Calculations on a thin film exposing the (001) face of AlPt6Y2 (thickness t ≈ 12 Å (ordered-cell indices), Pd substitution at the outermost Pt sites) with DFT-r2SCAN yield a vacuum work function of 4.2 eV. With r²SCAN+SOC, we obtain for Cu2Pt3 (space group P4/m) a theoretical E_gap of 0.0 eV. With DFT-PBEsol, we obtain for Rh at the Si position (Rh_{Si}) (4-fold site) in gamma-silicon nitride (space group Fd-3m) (Rh doping level: 16.7%) (remark: doubtful) a M_tot per cell of 0.200 μB and a maximum site-projected spin moment of 0.096 μB. Calculations on Te substituting for Cl in Sr2CuO2Cl2 (space group I4/mmm) (1 in 10) with DFT-PBEsol yield a substitution energy E_sub of 3.7 eV. With LAK, we obtain for Ta2Ti3Pt3 (space group Cmmm) (remark: doubtful: it includes the strain energy of another functional's geometry) an E_mix (ref. Ta5Pt3 and Ti5Pt3, both Cmmm) of 20.05 meV/atom. Calculations on Ga at the Si position (Ga_{Si}) (site 2 of 2) in GeSi2N4 (space group P21/m) (Ga doping level: 25%) with DFT-r2SCAN yield a lattice parameter a of 7.893 Å, a unit cell dimension b of 2.996 Å, a lattice parameter c of 7.919 Å, an average nearest-neighbor distance at the 4-coordinate dopant site of 1.867 Å and a per-atom volume change ΔV/V0 of 4.958 %. With HISS+SOC, we obtain for an InNa4Br5(110) slab (space group I4/m) (13.5 Å thick) a theoretical E_gap of 3.7 eV. Calculations on the (100) surface of VO (space group P4/nmm) (4.2 Å film) with HISS yield a theoretical E_gap of 0.0 eV. With r²SCAN+SOC, we obtain for a neutral Sb-on-Pd antisite defect (Sb_{Pd}) in NiPd3Sb8 (space group R-3) (24-atom simulation cell, with respect to the elemental phases) (remark: doubtful: it includes the strain energy of another functional's geometry) a defect formation enthalpy ΔHf of 1.9 eV. With DFT-PBEsol, we obtain for a HgBeS2(100) slab (space group Pmn21) (3.7 Å thick) an ionization potential (IP) of 6.3 eV. With HSE06+D3(BJ), we obtain for Ru at the Nb position (Ru_{Nb}) in 1T-niobium disulfide (1 out of 9) a N(E) within ~0.4 eV of EF of 0.308 states/eV per atom. With PET-MAD-S 1.6 (machine-learned potential), we obtain for NaCu3Hg2Ge2S8 (space group C2) a polycrystalline transverse sound velocity of 2.086 km/s and a Debye temperature ΘD from the average sound velocity of 252.8 K. Calculations on an AlGaIrCa(11-20) slab (space group R3m) (4.3 Å thick) with DFT-HSE06 yield a theoretical E_gap of 0.0 eV. With DFT-r2SCAN, we obtain for the (11-20) surface of Hf2S (space group P63/mmc) (10.0 Å film) a vacuum work function of 3.4 eV. Calculations on Pt at the Al position (Pt_{Al}) (site 1 of 2) in D022 vanadium trialuminide (1 out of 27) with DFT (LDA) yield a N(E) within ~0.4 eV of EF of 0.467 states/eV per atom. Calculations on W substituting for Mo (site 3 of 3) in Mo7CrN8 (space group P3m1) (1 in 14) with MACE-MPA-0 (machine-learned potential) (remark: doubtful) yield a substitution energy E_sub of 0.3 eV. Calculations on a neutral interstitial C atom (C_{i}) in MoNbTa6 (space group Cmmm) (32-atom simulation cell, with respect to the elemental phases) with PET-OMAD-S (machine-learned potential) yield a defect formation enthalpy ΔHf of -1.1 eV. Calculations on Li at the Hf position (Li_{Hf}) in HfCo2Si2 (space group I4/mmm) (1 out of 5) with r²SCAN+SOC yield a N(E) within ~0.4 eV of EF of 0.432 states/eV per atom. Calculations on Pt3Co4 (space group I4/mmm) with DFT-PBEsol yield a bulk elastic modulus of 255 GPa. With r²SCAN+SOC, we obtain for an AlPdMgBa(11-20) slab (space group R3m) (4.5 Å thick) a surface formation energy of 0.8 J/m². Calculations on the (101) surface of ScTa2Ga4 (space group I4/mmm) (8.4 Å film) with r²SCAN-L (remark: doubtful: it includes the strain energy of another functional's geometry) yield a surface formation energy of 1.5 J/m². Calculations on a Nb2TiZrN4(11-20) slab (space group P3m1) (7.5 Å thick) with r²SCAN+D3(BJ)-ATM yield a surface formation energy of 2.9 J/m². Calculations on a 2D sheet of Hf3ScTe8 (space group C2/m) (2-layer slab) with optB88-vdW yield a N(E) within ~0.2 eV of EF of 0.269 states/eV per atom. With DFT-HSE06, we obtain for a neutral Bi vacancy in BiAlF6 (space group R-3) (32-atom cell) a theoretical largest eigenvalue gap in the neighborhood of the Fermi level of 5.232 eV, a theoretical energy gap between occupied and unoccupied states of 0.772 eV, a M_tot per cell of 3 μB and a maximum site-projected spin moment of 0.180 μB. Calculations on a Hf2Ge(100) slab (space group I4/mcm) (9.8 Å thick) with DFT-PBEsol yield a surface formation energy of 2.6 J/m². Calculations on MnNi5 (space group P-62m) with DFT-PBEsol yield a mean atomic volume of 11 Å³/atom. Calculations on an IrGe4(001) slab (space group Ccce) (8.5 Å thick) with DFT-r2SCAN yield a vacuum work function of 4.6 eV. Calculations on N substituting for O (site 1 of 4) in MgW2O6 (space group Pmn21) (1 in 24) with DFT-HSE06 yield a N(E) within ~0.4 eV of EF of 0.247 states/eV per atom. With DFT-HSE06, we obtain for KRhSe2 (space group R-3m) a theoretical E_gap of 1.8 eV. With r²SCAN+D3(BJ), we obtain for Y4O2I3Br (space group Cm) a D_calc of 4.977 g/cm^3, a mean nearest-neighbour (NN) spacing of 2.553 Å, a lattice parameter a of 21.09 Å, a unit cell dimension b of 3.972 Å, a lattice parameter c of 6.804 Å and an angle β between the conventional lattice vectors a and c of 96.62 degrees. With DFT-r2SCAN, we obtain for Mg at the Sb position (Mg_{Sb}) in Ag5SbS4 (space group Cmc21) (1 out of 4) a substitution energy E_sub of -1.0 eV. With DFT (LDA), we obtain for Ga3InCu (space group P21/m) a N(E) within ~0.2 eV of EF of 0.333 states/eV per atom.